DFT results

| Compound | Symmetry | Case | Method | Remark | Result |
|---|---|---|---|---|---|
| VPF | Cmmm, orthorhombic | - | PBEsol | not the ground state | average volume per atom 14 Å3/atom |
| GeBi2Te4 | - | nanosheet, strained -0.8% along both in-plane axes | optB88-vdW | doubtful | electron affinity χ 4.8 eV |
| ZrTaC2 | P4/mmm, tetragonal | - | PBEsol | - | ΔE_f -0.8 eV/atom |
| MgZnCl4 | Cmmm, orthorhombic | - | HSE06@PBE | - | calculated band-gap energy 4.7 eV |
| Bi-2212 (Bi2Sr2CaCu2O8) | I4/mmm, tetragonal | under an applied pressure of 3 GPa | optB88-vdW | - | DOS near E_F (about ±0.4 eV) 0.163 states/eV per atom |
| NaCuO | I4/mmm, tetragonal | biaxial ε_∥ = +1%, (001) plane | PBEsol | - | harmonic mean of the directional hole effective masses 3.545 m0; total energy per atom referenced to zero strain 0.975 meV/atom; direction-averaged in-plane stress σ_ip (positive for tension) 1.187 GPa |
| Sr2ZrHfO6 | P4/mcc, tetragonal | - | PBE | - | effective mass of electrons 0.68 m0 |
| ScInO3 | R3c | - | LDA | - | bulk modulus B_0 189 GPa |
| TaNbP2 | P-6m2, hexagonal | under an applied pressure of 16 GPa | r2SCAN | - | DOS near E_F (about ±0.2 eV) 0.141 states/eV per atom |
| Y2CdS4 thiospinel | - | +3% biaxial strain parallel to (001), zero out-of-plane strain | LDA | - | harmonic mean of the directional hole effective masses 0.509 m0; total energy per atom referenced to zero strain 20.03 meV/atom; direction-averaged in-plane stress σ_ip (positive for tension) 4.223 GPa |
| ZrHfO4 | I-4m2, tetragonal | - | PBEsol | - | wavenumber of the lowest-lying optical phonon at the Brillouin zone centre (negative if imaginary) 126.3 cm-1; average high-frequency dielectric constant 4.308; long-wavelength index of refraction (isotropic average) 2.076 |
| molybdenum disulphide | - | nanosheet | LDA | - | IP 6.2 eV |
| InAl2AsBi2 | Cm, monoclinic | - | PBE | - | ΔE_f -0.1 eV/atom |
| AlBAs2 | P3m1, trigonal | - | rev-vdW-DF2 | - | DOS near E_F (about ±0.2 eV) 0.313 states/eV per atom |
| In6SbAs5 | P3m1 | - | MACE-MPA-0 (machine-learned potential) | - | bulk modulus B_0 49 GPa |
| CrMnAs2 | Pmc21, orthorhombic | - | PBE | doubtful: it relaxed to a cell whose proportions differ from the given one's by over 8% | ΔE_f -0.3 eV/atom |
| Nb3Cr3Ga2 | Pmm2, orthorhombic | - | PBE | - | average volume per atom 15 Å3/atom |
| WPCl | - | nanosheet, strained +2% along both in-plane axes | PBE | - | wavenumber of the lowest-lying optical phonon at the Brillouin zone centre (negative if imaginary) 190.3 cm-1 |
| Ti2V2Si3Pd | Pm, monoclinic | - | PET-OMat-S (machine-learned potential) | without LO-TO splitting | highest phonon wavenumber at q = 0 (without LO–TO splitting) 418 cm-1 |
| HfGe3O8 | Immm, orthorhombic | - | HSE06 | - | calculated E_g^dir 3.560 eV |
| defect chalcopyrite mercury thiogallate | I-4, tetragonal | - | r²SCAN+rVV10 | - | ΔE_f -0.7 eV/atom |
| Ga2AlP3 | I-4m2 | - | SevenNet-l3i5 (machine-learned potential) | - | bulk modulus B_0 78 GPa |
| Ba2RhCrO5 | Fmmm, orthorhombic | - | PBE+U | - | maximum site-projected spin moment 2.880 μ_B |
| PdCoOSe | R3m | - | PBEsol | - | single-crystal elastic constant C13 126.8 GPa; single-crystal elastic constant C33 392.6 GPa; single-crystal elastic constant C44 25.60 GPa; polycrystalline Poisson's ratio ν (Hill average) 0.388; longitudinal sound speed in the polycrystalline material 4.909 km/s; aggregate shear-wave velocity V_S 2.100 km/s |